DFT results

| crystal | space group | system | theory | remark | result |
|---|---|---|---|---|---|
| tetragonal As4 Cd1 W1 Zn2 | #121 | - | PBEsol | - | min. optical phonon freq. at Γ (imag. as negative) 39.64 cm-1 |
| cubic Pt3 V1 | #221 | under uniaxial strain of +3% in the [001] direction, other dimensions fixed | GAM | - | min. optical phonon freq. at Γ (imag. as negative) 114.8 cm-1 |
| ScSeF | P4/nmm | - | PET-MAD-S 1.6 (machine-learned potential) | - | min. optical phonon freq. at Γ (imag. as negative) 97.02 cm-1; lattice thermal conductivity (κ_xx + κ_yy + κ_zz)/3 at 300 K 2.688 W/(m K); κ_L (⊥ c, 300 K) 3.259 W/(m K); phonon thermal conductivity along the c-axis at 300 K 1.546 W/(m K); isotropic average of the lattice thermal conductivity tensor at 300 K in the absence of isotopic disorder 2.703 W/(m K) |
| Li3SbS4 | P-43m | +1% biaxial strain in the (001) plane | r2SCAN | - | min. optical phonon freq. at Γ (imag. as negative) 125.1 cm-1; mean high-frequency relative permittivity 4.148; polarization-averaged long-wavelength refractive index 2.037 |
| cubic Mn3 Ru1 | #221 | - | GAM | doubtful | min. optical phonon freq. at Γ (imag. as negative) 161.1 cm-1 |
| monoclinic Cu2 S2 Se2 Si1 Zn1 | #5 | - | r2SCAN | - | min. optical phonon freq. at Γ (imag. as negative) 72.94 cm-1 |
| hexagonal S1 Ti2 | #194 | - | PET-OMAD-S (machine-learned potential) | - | min. optical phonon freq. at Γ (imag. as negative) 107.2 cm-1 |
| tetragonal Mg1 Rb2 Si1 Te4 | #121 | - | BLYP | - | min. optical phonon freq. at Γ (imag. as negative) 30.37 cm-1 |